According to LDA, a (101)-oriented BaZnSe$_{2}$ surface in #84 (t$_{film}$ = 4.3 Å) has an ionization potential of 4.90 eV.

At the rVV10 level, 1T-CaI$_{2}$ shows a mean atomic volume of 40.0 Å³/atom.

At the PBEsol+DMFT level, Sb$_{Mn}$ in Li$_{2}$MnSnSe$_{4}$ in #82 (site fraction 1/4) shows a largest long-lived d-shell local moment in the paramagnetic state of 4.798 μ_B and a maximum short-time (τ = 0) d-shell moment of 4.819 μ_B.

According to HSE06, a (010)-oriented Ag$_{2}$SnSe$_{2}$Te surface in #36 (t$_{film}$ = 3.8 Å) has a γ$_{surf}$ of 0.19 J/m2.

According to PBEsol, a (110)-oriented AuIn$_{8}$ surface in #139 (t$_{film}$ = 13.9 Å) has a WF of 4.12 eV.

At the vdW-DF3-opt2 level, Mg$_{2}$CdHgSeTe$_{3}$ in #6 shows a mean atomic volume of 32.9 Å³/atom.

According to r2SCAN+D3(BJ), a sheet of SnAs in R3m (1 layer) has a computed minimum direct energy gap of 1.650 eV.

At the LDA level, a (010)-oriented La$_{6}$PSb$_{5}$ surface in #12 (t$_{film}$ = 6.8 Å) (remark: doubtful) shows a density of states N(E) averaged over approximately E$_{F}$ ± 0.2 eV of 0.642 states/eV per atom.

According to HSE06, neutral H$_{i}$ in Zn$_{3}$Se$_{2}$Te in #156 (48-atom cell, chemical potentials of the pure elements) (remark: doubtful: it includes the strain energy of another functional's geometry) has a ΔE$_{f}$ of 2.46 eV.

According to PBEsol, Na$_{Ga}$ in D019 Fe$_{3}$Ga (site fraction 1/6) has a density of states N(E) averaged over approximately E$_{F}$ ± 0.4 eV of 0.859 states/eV per atom, a spin polarization near the Fermi level of -10.40 %, a total magnetic moment per cell of 40 μ_B and a largest atomic spin magnetic moment of 2.302 μ_B.

At the PBEsol level, a (11$\bar{2}$0)-oriented CaYPt$_{4}$In$_{2}$ surface in #187 (t$_{film}$ = 11.3 Å) (remark: doubtful) shows a density of states N(E) averaged over approximately E$_{F}$ ± 0.2 eV of 0.392 states/eV per atom.

According to HISS, a (100)-oriented Mg$_{3}$Pt$_{7}$ surface in #12 (t$_{film}$ = 20.8 Å) (remark: doubtful: it includes the strain energy of another functional's geometry) has a γ$_{surf}$ of 1.55 J/m2.

According to PBEsol, Cu$_{Pd}$ in PtPd$_{3}$Al$_{3}$Ge in #146 (site fraction 1/12) has a substitution energy of 1.60 eV.

At the r2SCAN+rVV10 level, an isolated sheet of NbMoSe$_{2}$Te$_{2}$ in #8 (N = 2 layers) shows a computed E$_{g}$ of 0.00 eV.

According to PBEsol, Y3ScRu6Ni2 in R3m has a mean atomic volume of 16.3 Å³/atom.

According to HLE17, a (110)-oriented Cu$_{2}$SnS$_{2}$Se surface in #36 (t$_{film}$ = 11.6 Å) has an electron affinity χ of 6.04 eV.